Computed values

rVV10 predicts that P substituting for S (site 1 of 5) in Pb4Sn2S5Se in Pm (1 in 20) has a unit-cell parameter a of 6.091 angstrom, a b-axis lattice constant of 4.247 angstrom, a unit-cell edge length c of 12.72 angstrom, a mean dopant–neighbour distance over the 6 closest atoms of 2.935 angstrom and a relative change in volume per atom of -0.060 %.
DFT (r2SCAN) gives cesium thallium oxide (CsTlO2) in C2/m a Hill shear modulus of 22.84 GPa, an aggregate Young's modulus Y (VRH) of 62.56 GPa, an elastic stiffness c11 of 118.8 GPa, an elastic stiffness c12 of 87.25 GPa, an elastic stiffness c13 of 42.88 GPa and an elastic stiffness c33 of 138.3 GPa.
DFT-PBEsol gives a beryllium-for-magnesium substitution in AlB2-type magnesium diboride in P6/mmm (1/24 substitution) a substitution energy E_sub of 1.1 eV.
MS-PBEl gives Ca substituting for Ba (next to 12 Ag and 6 Au) in Ba2Au5Ag5 in Pmmm (1 in 4) (remark: doubtful: it includes the strain energy of another functional's geometry) a substitution energy E_sub of 0.0 eV.
DFT-PBEsol predicts that the (100) surface of La4HfAs5 in I4 (9.4 Å film) has a γ_surf of 1.0 J m⁻².
hybrid DFT (HSE06) gives an indium-for-tin substitution (next to 4 S and 2 Te) in Sn3PtS6Te2 in Cm (1/12 substitution) (remark: doubtful: it includes the strain energy of another functional's geometry) a substitution energy E_sub of 0.1 eV.
MS1 predicts that the (11-20) face of rubidium sodium lead arsenide (RbNaPb2As2) in P3m1 (6.4 Å thick film) has an electron affinity χ of 3.0 eV.
HSEsol+SOC predicts that the (11-20) face of titanium vanadium molybdenum nitride (TiVMo2N4) in P3m1 (5.6 Å thick film) has an E_vac − EF of 3.9 eV.
hybrid DFT (HSE06) predicts that barium palladium tin phosphide (Ba2Pd6SnP) in R-3m (remark: doubtful: the average over energy may be far from the value at the Fermi level itself, and can even change the other way) has a DOS near EF (about ±0.4 eV) of 0.313 states/eV per atom.
r²SCAN+D3(BJ)-ATM predicts that zirconium vanadium germanide (Zr3V2Ge3) in P6_3/mcm has a DOS near EF (about ±0.4 eV) of 0.586 states/eV per atom.
DFT (r2SCAN) gives rubidium cobalt fluoride (Rb2CoF4) in I4/mmm a magnetic moment per atom of 0.4 μB/atom.
r²SCAN+rVV10 predicts that a neutral hafnium antisite on the titanium site in Hf2TiN2O3 in Amm2 (48 atoms per supercell) has a theoretical largest spacing between adjacent energy levels near the Fermi level of 2.427 eV and a theoretical energy separation between the highest filled and lowest empty states of 2.427 eV.